{"compound": "monoclinic HfO2(001) between TaN(001) electrodes", "system": "Ta atom (bonded to 6 N at 2.17 to 2.38 Å and 1 Ta at 2.82 Å; 4.3 Å into the electrode from the electrode's outer plane) in a stack", "method": "LAK ΔSCF on r²SCAN geometries", "remark": "atoms' shifts narrowly missed their lab check; one small model of the interface; the stack has a lower, rebuilt form", "shift in Ta 4f core-electron binding energy (CEBE) on going from TaF₅ gas (vacuum-level zero) to the solid (Fermi-level zero) [eV]": -11.85, "ΔBE (Ta 4f, vs. electrode-interior mean) [eV]": 0.02}